formula, system, theory, remark, result
a-InGaO (In:Ga = 1:2), "Ga atom (bonded to 4 O; 3.53 Å from the defect) at an O vacancy with one H 2.7 Å away (charge -1; as H on metal; the missing O was bonded to 1 In and 2 Ga; the metals nearest to the vacant site are Ga at 0.8 Å, In at 2.3 Å, Ga at 2.8 Å, Ga at 3.2 Å and Ga at 3.5 Å)", HSE06 on r2SCAN geometries, "such values missed their lab check; a learned potential made the glass; metals trap two of the electrons, and in HSE06 such forms are almost never as stable as charge +1", quadrupole interaction constant C_Q of the ⁷¹Ga nucleus 15.8 MHz
a-GaZnO (Ga:Zn = 5:1), "Ga atom (bonded to 4 O at 1.85 to 1.90 Å), defect-free, melt-quenched sample 3", r2SCAN with semicore states, such values missed their lab check; a learned potential made the glass, quadrupole interaction constant C_Q of the ⁷¹Ga nucleus 20.9 MHz
a-Ga2O3, "Ga atom (bonded to 4 O; 3.22 Å from the defect) at an O vacancy holding one H (charge +1; as H on metal; the missing O was bonded to 3 Ga; nearest metals Ga at 1.7 Å, Ga at 1.9 Å, Ga at 2.8 Å, Ga at 2.9 Å and Ga at 3.2 Å)", LAK on r2SCAN geometries, such values missed their lab check; a learned potential made the glass, quadrupole interaction constant C_Q of the ⁷¹Ga nucleus 17.5 MHz
a-GaZnO (Ga:Zn = 1:2), "Ga atom (bonded to 4 O; 3.41 Å from the defect) at an O vacancy holding two H (charge 0; as two H on metals; the missing O was bonded to 1 Ga and 3 Zn; nearest metals Ga at 1.8 Å, Zn at 2.1 Å, Zn at 2.2 Å, Zn at 3.1 Å and Zn at 3.2 Å)", HSE06 on r2SCAN geometries, such values missed their lab check; a learned potential made the glass; includes a lasting rearrangement of the glass, quadrupole interaction constant C_Q of the ⁷¹Ga nucleus 16.7 MHz
amorphous In-Ga oxide (In:Ga = 1:5), "Ga atom (bonded to 4 O at 1.83 to 1.91 Å) (the lower in coupling of 2 such), defect-free, quenched sample 5", r2SCAN with semicore states, such values missed their lab check; a learned potential made the glass, quadrupole interaction constant C_Q of the ⁷¹Ga nucleus -17.9 MHz
a-InGaZnO (In:Ga:Zn = 1:4:1), "Ga atom (bonded to 4 O; 3.75 Å from the defect) at an O vacancy holding two H (charge +2; as one H on metal and a hydroxyl; the missing O was bonded to 1 In, 1 Ga and 1 Zn; nearest metals Ga at 2.0 Å, In at 2.2 Å, Zn at 2.2 Å, Ga at 3.2 Å and Ga at 3.8 Å)", LAK on r2SCAN geometries, such values missed their lab check; a learned potential made the glass, quadrupole interaction constant C_Q of the ⁷¹Ga nucleus -11.6 MHz
a-GaZnO (Ga:Zn = 2:1), "Ga atom (bonded to 5 O; 3.90 Å from the defect) at an O vacancy (charge +2; the missing O was bonded to 3 Ga; nearest metals Ga at 2.7 Å, Ga at 2.7 Å, Ga at 3.3 Å, Zn at 3.3 Å and Ga at 3.3 Å)", r²SCAN, such values missed their lab check; a learned potential made the glass, quadrupole interaction constant C_Q of the ⁷¹Ga nucleus 4.5 MHz; EFG asymmetry parameter η 0.59
a-GaZnO (Ga:Zn = 1:1), "Ga atom (bonded to 4 O; 3.88 Å from the defect) at an O vacancy (charge +2; the missing O was bonded to 2 Ga and 1 Zn; nearest metals Zn at 2.5 Å, Ga at 2.9 Å, Ga at 2.9 Å, Zn at 2.9 Å and Ga at 3.1 Å)", LAK on r2SCAN geometries, such values missed their lab check; a learned potential made the glass; includes a lasting rearrangement of the glass, quadrupole interaction constant C_Q of the ⁷¹Ga nucleus -6.6 MHz
a-InGaO (In:Ga = 2:1), "Ga atom (neighbours O at 1.86, 1.91, 1.91 and 2.00 Å; H at 1.77 Å; nearest metal In at 3.01 Å; 1.77 Å from the defect) at an O vacancy holding two H (charge 0; as two H on metals; the missing O was bonded to 1 In and 2 Ga; nearest metals Ga at 2.0 Å, Ga at 2.1 Å, In at 2.4 Å, In at 2.9 Å and Ga at 3.6 Å)", LAK on r2SCAN geometries, "such values missed their lab check; a learned potential made the glass; the sign means little, as η is near 1", quadrupole interaction constant C_Q of the ⁷¹Ga nucleus 7.1 MHz; EFG asymmetry parameter η 0.85
amorphous In-Ga-Zn oxide (In:Ga:Zn = 2:3:1), "Ga atom (bonded to 4 O; 3.50 Å from the defect) at interstitial H (charge -1; as a hydroxyl; nearest metals In at 2.3 Å, Ga at 2.5 Å, Ga at 2.6 Å, Ga at 2.7 Å and Zn at 3.0 Å)", HSE06 on r2SCAN geometries, "such values missed their lab check; a learned potential made the glass; metals trap two of the electrons, and in HSE06 such forms are almost never as stable as charge +1; includes a lasting rearrangement of the glass; the sign means little, as η is near 1", quadrupole interaction constant C_Q of the ⁷¹Ga nucleus -20.2 MHz
a-InGaZnO (In:Ga:Zn = 3:2:1), "Ga atom (bonded to 4 O; 3.74 Å from the defect) at an O vacancy (charge 0; the missing O was bonded to 3 In; nearest metals In at 1.7 Å, In at 2.0 Å, In at 2.3 Å, Ga at 3.0 Å and Ga at 3.5 Å)", r²SCAN, such values missed their lab check; a learned potential made the glass, quadrupole interaction constant C_Q of the ⁷¹Ga nucleus -16.7 MHz; EFG asymmetry parameter η 0.89
a-InGaZnO (In:Ga:Zn = 1:2:1), "Ga atom (bonded to 5 O; to 4 O without the defect; 3.34 Å from the defect) at an O vacancy with one H 3.3 Å away (charge -1; as H on metal; the missing O was bonded to 2 Ga and 1 Zn; the metals nearest to the vacant site are In at 1.5 Å, Ga at 1.8 Å, Zn at 2.1 Å, In at 3.2 Å and Ga at 3.3 Å)", r²SCAN, "such values missed their lab check; a learned potential made the glass; metals trap two of the electrons, and in HSE06 such forms are almost never as stable as charge +1", quadrupole interaction constant C_Q of the ⁷¹Ga nucleus 12.0 MHz; EFG asymmetry parameter η 0.70
a-InGaZnO (In:Ga:Zn = 1:3:2), "Ga atom (bonded to 4 O; 3.48 Å from the defect) at interstitial H (charge +1; as a hydroxyl; nearest metals Ga at 2.3 Å, Zn at 2.4 Å, Zn at 2.5 Å, Zn at 2.7 Å and Ga at 2.9 Å)", LAK on r2SCAN geometries, such values missed their lab check; a learned potential made the glass; includes a lasting rearrangement of the glass, quadrupole interaction constant C_Q of the ⁷¹Ga nucleus 15.5 MHz
a-InGaZnO (In:Ga:Zn = 3:1:1), "Ga atom (bonded to 4 O at 1.83 to 1.85 Å), defect-free, melt-quenched sample 5", LAK on r2SCAN geometries, such values missed their lab check; a learned potential made the glass, quadrupole interaction constant C_Q of the ⁷¹Ga nucleus -7.4 MHz
a-InGaZnO (In:Ga:Zn = 1:3:6), "Ga atom (with a share of the trapped electrons; neighbours O at 1.88, 1.94, 1.98 and 2.15 Å; nearest metal In at 2.59 Å; 2.0 Å from the defect) at an O vacancy holding one H (charge -1; as H on metal; the missing O was bonded to 1 In, 1 Ga and 2 Zn; nearest metals Zn at 1.9 Å, Zn at 2.0 Å, Ga at 2.0 Å, In at 2.2 Å and Zn at 2.8 Å)", r²SCAN, "such values missed their lab check; a learned potential made the glass; it may ionize in a larger cell; metals trap two of the electrons, and in HSE06 such forms are almost never as stable as charge +1", quadrupole interaction constant C_Q of the ⁷¹Ga nucleus -11.1 MHz; EFG asymmetry parameter η 0.53
a-InGaO (In:Ga = 1:1), "Ga atom (bonded to 5 O; 2.06 Å from the defect) at an O vacancy (charge +2; the missing O was bonded to 1 In and 2 Ga; nearest metals Ga at 2.1 Å, In at 2.3 Å, Ga at 2.4 Å, Ga at 3.0 Å and In at 3.5 Å)", HSE06 on r2SCAN geometries, such values missed their lab check; a learned potential made the glass, quadrupole interaction constant C_Q of the ⁷¹Ga nucleus 12.6 MHz
a-InGaO (In:Ga = 3:1), "Ga atom (bonded to 5 O; 3.73 Å from the defect) at an O vacancy holding two H (charge 0; as two H on metals; the missing O was bonded to 3 In and 1 Ga; nearest metals Ga at 2.1 Å, In at 2.2 Å, In at 2.2 Å, In at 2.3 Å and In at 3.6 Å)", HSE06 on r2SCAN geometries, such values missed their lab check; a learned potential made the glass, quadrupole interaction constant C_Q of the ⁷¹Ga nucleus -13.8 MHz